DFT results

a-InGaZnO4, O atom (neighbours Ga at 1.88 Å (which has 4 O), Zn at 2.02 Å (3 O), Zn at 2.06 Å (5 O), In at 2.34 Å (3 O); 2.62 Å from the defect) at an O vacancy (charge 0; the missing O was bonded to 1 In, 1 Ga and 1 Zn; nearest metals In at 1.6 Å, Ga at 1.6 Å, Zn at 2.7 Å, Zn at 3.1 Å and Ga at 3.4 Å) by r2SCAN (remark: such values missed their lab check; a learned potential made the glass) => quadrupole coupling C_Q of ¹⁷O -2.07 MHz, field-gradient asymmetry η 0.56